GGA-PBEsol gives rhombohedral Fe3GeZn2 (R-3m) (FM configuration) a lattice constant a of 4.850 Å, a lattice constant c of 11.31 Å, a density of 8.017 g/cm³ and a mean distance to the nearest neighbour of 2.473 Å.

DFT-LDA gives beta-MnO2 (P4_2/mnm) a net moment of 0.00 μB per atom.

HSE06 hybrid DFT gives Rh2O3(II)-type Fe2O3 a largest spin moment on one atom of 4.258 μB. In the lab, Fe2O3 (α, R-3c) shows an ordered moment of 4.9 μB (for Fe).

PBE0 gives hexagonal CNaO5Pu (P6_3/mmc) (+3.6% biaxial (11-20) strain at constant perpendicular cell length) a net moment of 0.38 μB per atom.